monoclinic TiSn3S6Se2 in C2, No. 5, under 0.5 GPa / DFT (r2SCAN) / longest S bond length in the first coordination shell: 2.616 angstrom / ΔV/V: -1.140 %
monoclinic C16H10HgN4S4 in C2, No. 5, under 1 GPa / HSE06+D3 / longest S bond length in the first coordination shell: 1.720 angstrom / ΔV/V: -8.374 %
Bi2YS4Cl in C2/m, at 1 GPa / DFT (r2SCAN) / longest S bond length in the first coordination shell: 2.741 angstrom / ΔV/V: -2.544 %
Sn4S2OSe3Te2 in Pm / r2SCAN+rVV10 / longest S bond length in the first coordination shell: 2.625 angstrom